Calculated properties

Cd1 Pb1 Se2 (R3m) / DFT-LDA / mh* (harmonic average over directions) 0.683 mₑ / Hill-averaged shear modulus GH 11.74 GPa / Young's modulus (Voigt–Reuss–Hill average) 32.24 GPa / single-crystal elastic constant C11 56.62 GPa / single-crystal elastic constant C12 34.16 GPa
Ir1 Li1 S2 (P-3m1) / TASK / mh* (harmonic average over directions) 0.733 mₑ
F6 K1 Na3 Rb2 (C2) / HSE06 hybrid DFT (remark: doubtful) / mh* (harmonic average over directions) 3.942 mₑ
Cd3 S3 Se2 Zn2 (R3m) / r2SCAN meta-GGA / mh* (harmonic average over directions) 0.327 mₑ
Mg1 S5 Se1 Sr5 (Cm) / r2SCAN meta-GGA / mh* (harmonic average over directions) 0.559 mₑ / maximum zone-centre vibrational frequency of the computational cell 254.4 cm⁻¹ / E_mix (ref. Sr5MgS6 and Sr5MgSe6, both C2/m) 3.654 meV/atom
NaAlPb2O6 (R3) / r2SCAN meta-GGA (remark: doubtful) / mh* (harmonic average over directions) 3.082 mₑ
Cl6 Li1 Rb1 Sn1 (P312) / DFT (PBEsol) (remark: doubtful) / mh* (harmonic average over directions) 5.496 mₑ
As1 Cs2 P1 Si1 (Ima2) / DFT (PBEsol) / mh* (harmonic average over directions) 0.688 mₑ / Hill-averaged shear modulus GH 8.25 GPa / Young's modulus (Voigt–Reuss–Hill average) 21.53 GPa / maximum zone-centre vibrational frequency of the computational cell 458.5 cm⁻¹ / E_mix (ref. Cs2SiP2 and Cs2SiAs2, both Ibam) 2.384 meV/atom / Poisson's ratio from the Hill-averaged bulk and shear moduli 0.304
F1 La1 O3 Te1 (P-1) / r2SCAN meta-GGA / mh* (harmonic average over directions) 1.796 mₑ / maximum zone-centre vibrational frequency of the computational cell 787.1 cm⁻¹
Ba2 Pb1 S1 Se3 Sn1 (Pm) / optPBE-vdW (remark: doubtful) / mh* (harmonic average over directions) 0.449 mₑ
Hf1 O4 Zn2 (Imma) / r2SCAN meta-GGA / mh* (harmonic average over directions) 1.462 mₑ
SrAlGaB2O7 (R3) / r2SCAN meta-GGA (remark: doubtful) / mh* (harmonic average over directions) 6.376 mₑ
Mg2Hg2ZnSe5 (R3m) / BLYP+D3 / mh* (harmonic average over directions) 0.189 mₑ
CsRbNa2Se2 (P4mm) / r2SCAN meta-GGA / mh* (harmonic average over directions) 1.186 mₑ
As4 Ga4 In1 Sb1 (Cm) / r2SCAN meta-GGA / mh* (harmonic average over directions) 0.072 mₑ
KTlAu4Nb2S8 (Pm) / r2SCAN meta-GGA / mh* (harmonic average over directions) 0.940 mₑ
K2ZrWO6 (Fm-3m) / DFT (PBEsol) (remark: doubtful) / mh* (harmonic average over directions) 1.538 mₑ
P1 S2 Sb2 (C2/m) / MS0 / mh* (harmonic average over directions) 0.387 mₑ
I6 K2 Rb1 Sc1 (R3) / DFT (PBEsol) (remark: doubtful) / mh* (harmonic average over directions) 0.958 mₑ
Ga3AlP3Sb (R3m) / r2SCAN+D3(BJ) / mh* (harmonic average over directions) 0.208 mₑ
Ag1 Cd1 La1 P2 (P3m1) / DFT (PBEsol) / mh* (harmonic average over directions) 0.238 mₑ / Hill-averaged shear modulus GH 38.96 GPa / Young's modulus (Voigt–Reuss–Hill average) 101.0 GPa / single-crystal elastic constant C11 154.2 GPa / single-crystal elastic constant C12 50.12 GPa
Au1 O2 Sb1 (P2_1/m) / HSE06 hybrid DFT (remark: doubtful: it relaxed to a cell whose proportions differ from the given one's by over 8%) / mh* (harmonic average over directions) 1.422 mₑ / Hill-averaged shear modulus GH 12.35 GPa / Young's modulus (Voigt–Reuss–Hill average) 31.83 GPa / maximum zone-centre vibrational frequency of the computational cell 642.9 cm⁻¹ / Poisson's ratio from the Hill-averaged bulk and shear moduli 0.288 / polycrystalline longitudinal sound velocity 2.219 km/s
La1 Li2 Lu1 Te4 (P2/m) / r2SCAN+D3(BJ) / mh* (harmonic average over directions) 0.580 mₑ
Ba3 La4 O9 (R32) / DFT (PBEsol) / mh* (harmonic average over directions) 2.262 mₑ / Hill-averaged shear modulus GH 31.51 GPa / Young's modulus (Voigt–Reuss–Hill average) 85.25 GPa / single-crystal elastic constant C11 150.2 GPa / single-crystal elastic constant C12 85.98 GPa